Relaxed structures from a DFT study of interstitial Si near the interface of SiO2 on Si(001) (model 3)

They can include metastable forms and reference structures, such as a clean host or a free molecule. Learned potentials proposed many of the starting structures, and made any amorphous part.

A periodic cell (H6O69Si133), relaxed in r2SCAN:
208
Lattice="10.8886 0 0 0 10.8886 0 0.5359 0.1607 30.0152" pbc="T T T"
O 8.336 2.701 0.247
O 2.828 8.184 0.163
Si 1.683 7.094 0.636
Si 3.947 9.306 0.633
Si 1.284 1.24 0.725
Si 4.379 4.083 0.666
Si 9.141 9.062 0.745
Si 7.258 1.559 0.762
Si 7.449 7.349 0.763
Si 9.46 3.737 0.878
Si 2.807 5.389 1.871
Si 5.579 8.186 1.94
Si 2.841 0.019 1.978
Si 8.327 5.498 1.964
Si 0.092 8.192 1.976
Si 5.681 2.753 2.058
Si 8.294 10.824 2.076
Si 0.043 2.558 2.207
Si 4.227 1.378 3.329
Si 1.472 4.063 3.326
Si 4.213 6.747 3.259
Si 1.451 9.558 3.345
Si 6.98 4.154 3.393
Si 9.707 6.778 3.374
Si 6.834 9.556 3.393
Si 9.608 1.227 3.529
Si 2.84 8.136 4.624
Si 2.848 2.728 4.687
Si 8.278 2.72 4.748
Si 0.145 5.415 4.73
Si 5.546 5.457 4.711
Si 8.267 8.162 4.675
Si 5.526 0.028 4.753
Si 0.131 10.823 4.818
Si 1.5 6.804 6.05
Si 4.159 9.506 6.037
Si 1.483 1.369 6.073
Si 6.897 1.386 6.098
Si 4.192 4.089 6.064
Si 9.659 4.064 6.082
Si 6.905 6.826 6.056
Si 9.61 9.48 6.104
Si 5.541 2.743 7.436
Si 11.005 2.709 7.443
Si 8.266 5.442 7.385
Si 2.839 5.451 7.43
Si 10.996 8.129 7.419
Si 5.534 8.181 7.415
Si 2.82 10.871 7.402
Si 8.265 10.893 7.435
Si 4.17 1.358 8.741
Si 9.625 1.363 8.807
Si 1.474 4.078 8.781
Si 6.913 4.115 8.772
Si 4.184 6.825 8.799
Si 9.624 6.773 8.756
Si 1.45 9.523 8.76
Si 6.879 9.549 8.782
Si 2.84 2.706 10.118
Si 8.256 2.76 10.141
Si 10.968 5.414 10.115
Si 5.559 5.464 10.141
Si 8.256 8.149 10.08
Si 2.796 8.187 10.147
Si 5.507 10.929 10.122
Si 11.004 10.877 10.134
Si 9.61 9.495 11.427
Si 1.489 1.355 11.487
Si 6.831 1.442 11.469
Si 4.2 4.073 11.467
Si 9.64 4.082 11.528
Si 1.415 6.779 11.46
Si 6.918 6.832 11.498
Si 4.143 9.593 11.492
Si 8.217 10.906 12.664
Si 11.028 2.695 12.841
Si 2.8 5.406 12.767
Si 10.904 8.095 12.815
Si 5.531 8.238 12.784
Si 5.511 2.784 12.939
Si 8.276 5.467 12.876
Si 2.809 10.93 12.929
Si 9.579 1.281 14.033
Si 4.144 6.828 14.034
Si 1.383 9.444 14.114
Si 6.887 9.663 14.092
Si 1.505 4.062 14.207
Si 6.93 4.16 14.284
Si 9.576 6.81 14.313
Si 4.143 1.446 14.356
Si 2.785 8.131 15.426
Si 10.82 10.707 15.413
Si 8.374 2.687 15.454
Si 5.598 5.728 15.496
Si 8.15 8.312 15.515
Si 5.622 0.116 15.587
Si 11.04 5.406 15.567
Si 2.988 2.986 15.76
O 0.987 0.859 16.119
Si 4.481 9.232 16.559
Si 6.249 7.632 16.683
Si 10.057 3.651 16.768
Si 7.293 1.226 16.91
Si 4.158 4.641 16.871
Si 1.744 6.573 16.858
Si 9.31 9.718 16.945
O 2.276 2.59 17.241
Si 0.762 1.988 17.259
O 2.948 5.612 17.423
O 8.32 10.942 17.463
H 4.003 9.537 17.933
H 9.531 4.039 18.091
O 0.981 7.208 18.145
O 6.859 2.194 18.161
O 4.986 4.068 18.151
O 9.808 8.849 18.257
O 11.174 1.178 18.579
Si 6.317 3.54 18.89
O 7.42 4.749 18.983
Si 10.579 7.619 19.012
Si 6.191 8.004 18.959
O 9.651 6.29 19.262
O 6.156 9.611 19.348
O 4.852 7.348 19.637
Si 8.175 5.92 19.85
O 7.431 7.355 19.779
Si 10.961 1.199 20.178
O 5.891 3.095 20.375
O 11.139 8.145 20.435
O 9.381 1.13 20.576
O 0.725 2.571 20.683
O 4.818 0.656 20.793
Si 5.786 10.239 20.813
O 0.777 10.761 20.81
O 3.329 2.787 21.017
Si 4.82 2.23 21.23
Si 4.715 7.467 21.255
O 1.729 4.878 21.392
O 8.141 5.452 21.406
Si 11.03 9.404 21.438
O 7.132 10.803 21.487
Si 1.879 3.256 21.573
O 3.172 7.178 21.63
Si 8.685 0.191 21.713
O 5.128 9.002 21.657
O 9.454 9.66 21.713
O 5.682 6.362 21.945
Si 2.398 5.973 22.374
Si 6.988 5.603 22.566
O 5.326 2.489 22.751
O 0.864 9.065 22.837
O 8.857 0.912 23.142
O 1.597 2.75 23.079
O 3.519 5.134 23.185
O 1.34 6.567 23.437
Si 6.246 3.53 23.618
O 7.513 6.645 23.708
H 2.025 3.168 23.832
Si 0.617 7.919 23.953
O 9.935 7.611 24.093
O 7.301 2.583 24.422
Si 8.122 1.191 24.545
Si 3.932 5.028 24.732
O 5.31 4.2 24.777
Si 8.588 7.119 24.813
O 7.196 10.786 24.934
O 2.713 4.169 25.367
O 4.092 6.506 25.352
O 1.195 8.4 25.375
O 9.287 1.406 25.642
O 8.894 5.789 25.688
O 8.031 8.357 25.718
O 5.489 8.772 25.724
H 2.668 10.445 25.651
Si 6.92 9.528 25.935
O 0.73 2.65 26.199
Si 4.563 7.628 26.423
Si 2.067 9.325 26.384
Si 10.15 2.197 26.742
Si 1.998 3.532 26.662
O 3.247 8.376 27.002
O 9.376 3.567 27.149
Si 8.984 5.143 27.157
O 3.077 2.583 27.395
O 6.931 10.168 27.431
O 5.22 4.151 27.467
O 1.108 9.921 27.547
O 1.581 4.768 27.602
O 5.39 6.828 27.575
O 5.36 1.435 27.744
O 7.556 5.305 27.878
O 10.127 5.996 27.944
O 10.383 1.151 27.959
Si 4.537 2.792 28.05
Si 5.978 5.427 28.145
Si 6.152 0.222 28.49
Si 11.051 10.703 28.599
Si 0.601 5.491 28.657
O 9.933 9.678 29.181
O 1.426 6.706 29.318
H 7.685 7.286 29.346
O 5.105 10.183 29.309
O 7.219 0.932 29.467
O 4.401 3.067 29.642
H 2.301 2.349 29.736
O 11.037 4.383 29.732
O 5.721 5.345 29.748
O 0.995 0.241 29.916

A periodic cell (H12O138Si267, charge +2), relaxed in HSE06:
417
Lattice="10.8886 10.8886 0 -10.8886 10.8886 0 0.5359 0.1607 30.0152" pbc="T T T"
O -8.062 8.193 0.174
O 2.823 8.189 0.174
O -2.558 2.708 0.27
O -2.559 13.596 0.275
Si 1.668 7.099 0.626
Si -6.944 9.313 0.649
Si 4.409 15.015 0.644
Si 1.675 17.994 0.636
Si 3.939 9.31 0.652
Si -9.588 12.17 0.733
Si 1.297 12.166 0.733
Si -6.485 15.005 0.655
Si -1.441 3.776 0.845
Si -3.425 7.374 0.803
Si -1.737 9.099 0.772
Si -3.631 12.454 0.791
Si 7.258 12.46 0.797
Si -3.421 18.269 0.8
Si -1.735 20.002 0.761
Si -1.444 14.659 0.866
Si 2.831 5.419 1.875
Si 2.836 16.308 1.876
Si -2.554 5.513 1.994
Si -5.302 8.207 1.967
Si 0.098 8.205 1.99
Si 5.588 8.208 1.965
Si -8.054 10.915 1.991
Si 2.831 10.913 1.994
Si -2.557 16.406 1.997
Si 0.096 19.102 1.986
Si -2.582 10.844 2.115
Si 8.309 10.849 2.116
Si -5.211 13.655 2.069
Si 5.677 13.664 2.067
Si 0.062 2.621 2.186
Si 0.063 13.501 2.196
Si 1.499 4.087 3.335
Si -6.657 6.766 3.284
Si 4.231 6.766 3.281
Si -6.657 12.272 3.341
Si 4.232 12.275 3.337
Si 1.501 14.976 3.336
Si -3.904 4.163 3.412
Si -1.165 6.787 3.393
Si -9.428 9.567 3.364
Si -4.04 9.567 3.424
Si 1.46 9.563 3.366
Si 6.849 9.569 3.422
Si -3.907 15.052 3.412
Si -1.164 17.681 3.392
Si -1.249 12.155 3.532
Si 9.643 12.161 3.527
Si 0.171 5.43 4.75
Si -5.323 5.469 4.738
Si -8.032 8.153 4.652
Si -2.602 8.165 4.702
Si 2.858 8.151 4.652
Si -8.027 13.625 4.705
Si 2.863 13.625 4.706
Si 0.172 16.321 4.747
Si -5.326 16.358 4.737
Si -2.603 19.057 4.7
Si -2.592 2.737 4.765
Si -10.739 10.849 4.827
Si 0.148 10.844 4.83
Si -5.352 10.93 4.776
Si 5.536 10.933 4.773
Si -2.594 13.626 4.767
Si -1.204 4.073 6.102
Si -3.953 6.822 6.091
Si 1.526 6.811 6.074
Si -6.71 9.518 6.069
Si -1.253 9.492 6.119
Si 4.18 9.52 6.066
Si -9.382 12.264 6.098
Si -3.969 12.28 6.116
Si 1.508 12.262 6.098
Si 6.92 12.281 6.114
Si -6.675 14.983 6.082
Si -1.203 14.964 6.1
Si 4.216 14.982 6.084
Si -3.954 17.713 6.087
Si 1.526 17.701 6.073
Si -1.254 20.385 6.116
Si -2.586 5.436 7.433
Si 0.135 8.139 7.441
Si -5.328 8.184 7.44
Si 5.562 8.186 7.439
Si -8.049 10.882 7.444
Si 2.843 10.881 7.445
Si -2.587 16.329 7.429
Si 0.133 19.031 7.438
Si 0.139 2.714 7.47
Si 2.865 5.455 7.455
Si -2.601 10.895 7.455
Si 8.287 10.898 7.455
Si -5.324 13.635 7.457
Si 0.141 13.603 7.467
Si 5.569 13.633 7.459
Si 2.866 16.344 7.453
Si 1.504 4.081 8.805
Si -1.218 6.778 8.792
Si 4.221 6.82 8.82
Si -3.977 9.546 8.805
Si 1.475 9.518 8.797
Si 6.911 9.549 8.806
Si -1.235 12.246 8.825
Si 9.65 12.248 8.829
Si -6.689 12.26 8.779
Si 4.205 12.257 8.781
Si -3.943 14.982 8.805
Si 1.507 14.968 8.803
Si 6.946 14.978 8.812
Si -1.22 17.671 8.789
Si 4.221 17.707 8.822
Si 1.471 20.41 8.797
Si -2.603 8.143 10.111
Si -5.347 10.927 10.147
Si -2.601 19.039 10.112
Si 0.137 5.421 10.159
Si 2.839 8.179 10.176
Si 0.128 10.87 10.168
Si 5.546 10.926 10.157
Si -8.023 13.61 10.161
Si -2.603 13.616 10.183
Si 2.876 13.612 10.16
Si 8.287 13.614 10.196
Si -5.293 16.341 10.166
Si 0.136 16.312 10.151
Si 5.594 16.339 10.17
Si 2.835 19.07 10.171
Si 0.124 21.76 10.172
Si -1.216 4.087 11.54
Si -3.93 6.808 11.52
Si 1.498 6.77 11.519
Si -1.265 9.485 11.475
Si 9.62 9.492 11.485
Si -6.705 9.587 11.51
Si 4.186 9.582 11.518
Si -9.38 12.239 11.505
Si 1.522 12.235 11.495
Si -4.015 12.28 11.531
Si 6.872 12.28 11.548
Si -6.65 14.973 11.517
Si -1.217 14.972 11.529
Si 4.243 14.972 11.528
Si -3.929 17.702 11.517
Si 1.497 17.657 11.512
Si 0.066 8.089 12.828
Si -5.321 8.213 12.795
Si 5.579 8.213 12.808
Si -2.68 10.827 12.784
Si 8.214 10.833 12.808
Si 0.174 13.589 12.829
Si 0.068 18.977 12.822
Si 0.162 2.7 12.85
Si -2.575 5.449 12.909
Si 2.904 5.434 12.885
Si -8.051 10.919 12.932
Si 2.847 10.924 12.936
Si -2.571 16.342 12.898
Si 2.901 16.331 12.883
Si -5.343 13.652 12.963
Si 5.555 13.66 12.983
Si -1.271 12.175 14.018
Si 1.429 9.445 14.117
Si 9.592 12.201 14.062
Si 1.427 20.324 14.12
Si 1.551 4.044 14.22
Si 4.269 6.886 14.19
Si -4.006 9.509 14.227
Si 1.552 14.928 14.207
Si 4.271 17.775 14.187
Si -1.24 6.791 14.314
Si 6.876 9.518 14.251
Si -3.925 15.03 14.298
Si 6.964 15.042 14.33
Si -1.229 17.669 14.309
Si -6.703 12.294 14.361
Si 4.187 12.297 14.371
Si -0.012 10.75 15.383
Si 10.88 10.755 15.373
Si -2.496 13.549 15.448
Si 2.808 8.176 15.504
Si 8.373 13.56 15.523
Si 2.809 19.059 15.509
Si 0.198 5.385 15.566
Si 5.748 5.716 15.633
Si -5.134 5.754 15.63
Si -2.646 8.186 15.636
Si 8.265 8.181 15.634
Si -5.329 10.878 15.636
Si 0.209 16.271 15.567
Si 5.581 10.91 15.665
Si 3.02 13.857 15.747
Si 3.016 2.946 15.758
O 1.056 0.879 16.102
O 1.024 11.791 16.11
Si -0.814 14.538 16.746
Si -0.786 3.648 16.769
Si 4.152 4.644 16.84
Si -3.619 12.024 16.804
Si 4.205 15.514 16.838
Si 1.754 6.578 16.855
Si -6.888 9.621 16.882
Si 4.002 9.634 16.862
Si -1.509 9.755 16.892
Si 9.394 9.761 16.893
Si 7.261 12.043 16.921
Si 1.786 17.441 16.867
Si 0.807 2.006 17.236
Si -3.989 7.11 17.242
Si 6.872 7.117 17.225
O 2.306 13.515 17.244
O 2.33 2.59 17.263
Si 0.799 12.912 17.25
O 2.977 5.627 17.413
O -2.557 10.931 17.408
O 8.336 10.902 17.426
O 3.006 16.494 17.408
H 3.103 10.547 17.622
H -7.784 10.561 17.611
H -1.183 4.035 18.135
O -4.141 12.966 18.095
O 5.01 14.883 18.102
H -1.336 14.953 18.07
O 1.038 7.232 18.161
O -0.936 9.007 18.238
O 6.745 12.88 18.228
O -5.946 14.98 18.221
O 1.054 18.073 18.183
O -0.902 19.884 18.225
Si -5.52 8.505 18.365
Si 5.35 8.539 18.374
O 0.295 1.22 18.555
O 0.313 12.126 18.578
Si -4.665 14.281 18.781
O -3.344 4.448 18.893
O -1.349 6.44 18.939
Si -0.3 7.681 18.93
Si 6.294 14.296 18.866
Si -0.248 18.595 18.949
O -1.344 17.363 19.011
Si -2.92 6.011 19.122
O -4.886 9.777 19.235
O 5.992 9.793 19.235
Si -2.914 17.032 19.159
O -3.414 15.323 19.303
O -6.141 7.507 19.521
O 4.734 7.527 19.531
Si 0.046 1.227 20.141
Si 0.041 12.081 20.156
O 0.153 8.099 20.427
O -4.889 13.889 20.405
O 5.8 14.053 20.369
O 0.181 19.027 20.441
O -1.562 11.969 20.493
O 9.356 12.08 20.536
O 0.744 2.573 20.678
O -3.178 6.301 20.715
Si -5.214 10.318 20.716
Si 5.656 10.424 20.694
O -6.196 11.626 20.736
O 4.685 11.702 20.707
O 0.706 10.73 20.754
O -10.169 10.77 20.752
O 0.614 13.451 20.757
O -3.153 17.27 20.789
O -7.539 13.884 20.923
O 3.216 13.81 21.036
Si -3.161 14.448 21.025
Si -6.34 7.621 21.126
Si 4.487 7.737 21.117
Si -6.185 13.132 21.243
Si 4.704 13.24 21.219
O 7.051 10.867 21.346
O 1.631 4.934 21.422
Si 0.066 9.385 21.396
O -3.846 10.852 21.369
O 1.557 15.818 21.436
Si 0.06 20.327 21.397
Si 1.854 3.326 21.546
O 2.993 7.277 21.487
O -5.976 9.16 21.541
O 4.871 9.252 21.516
O 3.026 18.111 21.475
O 9.363 9.702 21.621
Si -2.277 11.054 21.638
Si 8.604 11.133 21.628
Si 1.758 14.202 21.615
O -1.517 9.642 21.68
O -5.374 6.652 21.965
O 5.472 6.769 21.981
Si -3.875 6.087 22.167
Si -3.94 17.147 22.197
Si 2.321 6.076 22.337
Si 2.314 16.936 22.33
O -4.023 15.42 22.405
O -3.906 4.535 22.64
O -5.652 13.371 22.745
O 5.215 13.391 22.746
O 0.82 9.118 22.785
O 0.782 20.052 22.803
O 1.749 2.733 23.034
O 3.5 5.283 23.118
O -2.15 11.813 23.052
O 8.744 11.817 23.07
O 1.51 13.697 23.122
O 3.455 16.121 23.126
O -3.173 6.946 23.349
O 1.325 17.578 23.425
O 1.331 6.659 23.454
O -3.254 17.748 23.484
Si -4.729 14.358 23.625
Si 6.197 14.365 23.594
H 2.049 3.217 23.808
H 1.963 14.114 23.86
Si 0.663 8.04 23.977
Si 0.636 18.933 23.956
O -0.876 7.743 24.246
O -0.919 18.601 24.17
O 7.2 13.426 24.435
O -3.617 13.498 24.357
Si -2.775 12.087 24.508
Si 8.098 12.088 24.518
O -5.521 15.312 24.608
Si 3.907 5.16 24.666
Si -2.318 7.226 24.695
O 5.32 15.212 24.655
Si 3.917 15.995 24.661
Si -2.295 18.092 24.777
O -3.739 10.857 24.943
O 7.211 10.789 24.951
O 2.777 4.206 25.312
O 4.069 6.594 25.341
O 1.359 8.584 25.303
O 2.734 15.107 25.331
O 4.074 17.456 25.313
O 1.263 19.459 25.324
O -2.172 5.846 25.535
O 9.333 12.342 25.522
O -1.562 12.359 25.515
O -2.942 8.412 25.615
O -2.123 16.692 25.564
O 7.977 8.365 25.708
O -5.46 8.839 25.737
O 5.468 8.819 25.749
H -8.115 10.544 25.787
H 2.805 10.587 25.839
Si -4.023 9.575 25.931
Si 6.901 9.562 25.967
O 0.768 2.707 26.147
O 0.763 13.579 26.189
Si -6.349 7.653 26.422
Si -8.784 9.407 26.429
Si 2.136 9.431 26.445
Si 4.557 7.673 26.458
Si -0.722 2.249 26.647
Si 2.04 3.575 26.624
Si 2.043 14.458 26.641
Si -0.721 13.12 26.67
O -1.52 3.627 26.974
Si -1.914 5.204 27.003
O -7.664 8.378 27.027
O -1.532 14.485 27.017
Si -1.898 16.065 27.049
O 3.256 8.409 27.064
O -7.756 13.519 27.332
O 3.136 13.509 27.342
O -3.964 10.196 27.427
O -5.578 15.033 27.418
O 5.312 15.035 27.429
O -5.494 6.827 27.529
O 5.4 6.819 27.548
O 6.933 10.185 27.458
O 1.632 4.794 27.582
O 1.09 9.95 27.56
O 1.634 15.663 27.618
O 1.096 20.854 27.561
O -0.694 6.034 27.7
O -0.691 16.906 27.739
O -3.28 5.374 27.836
O -5.516 12.335 27.761
O 5.377 12.332 27.771
O -3.283 16.252 27.843
O -0.518 1.198 27.866
O -0.55 12.045 27.866
Si -6.314 13.711 28.032
Si 4.582 13.712 28.032
Si -4.863 16.325 28.124
Si 6.026 16.334 28.11
Si -4.733 11.121 28.516
Si 6.154 11.122 28.53
Si 0.583 5.53 28.571
Si 0.136 10.754 28.59
Si 11.029 10.777 28.584
Si 0.597 16.407 28.602
O -0.96 9.73 29.208
O 9.925 9.757 29.198
O 1.395 6.712 29.309
O -5.776 10.188 29.325
O 5.105 10.187 29.331
O 1.399 17.602 29.324
H -3.173 7.292 29.387
H -3.176 18.18 29.385
O -3.67 11.824 29.495
O 7.215 11.819 29.513
O 0.019 4.448 29.616
O -6.483 14.024 29.606
O 4.41 14.023 29.609
O 0.031 15.33 29.648
O -5.12 16.237 29.72
O 5.767 16.252 29.711
H 2.386 2.376 29.766
H 2.387 13.263 29.771
O -9.925 11.244 29.885
O 0.961 11.242 29.88
